DFT results

Compound; Symmetry; System; Functional; Energy of formation [eV]
δ-Pd2Al3; P-3m1; neutral Al vacancy (11-fold site), 30-atom cell, Pd-rich; GGA-PBEsol; 1.32